Task: estimate the r2SCAN result for Hf₂RuIr (space group Fm-3m, no. 225).
Answer: bulk modulus B 205 GPa